Crystal & Symmetry & Case & Functional & Near-Fermi-level density of states (DOS, window half-width ≈ 0.4 eV) [states/eV per atom] \\
\hline
Ni₆SiGe & R-3m & superlattice, 2/2 stacking & PBEsol & 0.655 \\
LaPt4 & I4/mmm & - & HSE03 & 0.862 \\
TaMoRhCu₅ & Amm2 & superlattice, 1/1 stacking & vdW-DF & 0.796 \\
CoNi₂InSb & P-6m2 & - & PBEsol & 0.834 \\
Hf₂Zr₂C₂SeS & P-6m2 & superlattice, 3/3 stacking & r2SCAN & 0.213 \\
HfZrZnN & Amm2 & superlattice, 1/1 stacking & r²SCAN+SOC & 0.393 \\
HfTiW₄N₂ & P2₁/m & superlattice, 2/2 stacking & TPSS & 0.569 \\
PdAuNiSn₂ & P3m1 & - & optPBE-vdW & 0.397 \\
HfTiO & P2/c & superlattice, 2/2 stacking & LDA & 0.371 \\
Ru₂BiSb & Pmc2₁ & superlattice, 1/1 stacking & TM & 0.883 \\
rocksalt indium monoselenide & - & - & HSE12s & 0.406 \\
Zr₂WAu & P4/mmm & - & HSE06 & 0.608 \\
Ag₂Cd₂InGa & Pm & - & HSEsol & 0.232 \\
CaCuAuSn₂ & P2/c & superlattice, 2/2 stacking & r²SCAN+D3(BJ) & 0.364 \\
YPdAsP & P4/nmm & - & HSE06 & 0.544 \\
BaSrIr₂ & Pmc2₁ & - & PBEsol & 0.555 \\